DFT results

At the r2SCAN+D3(BJ) level, a two-dimensional structure of Nb2 S4 Se2 W1 (Cm) (2 layers thick) shows a mean NN distance of 2.453 Å, a distance between the outermost atomic planes of 9.461 Å and a mean layer spacing of 6.203 Å.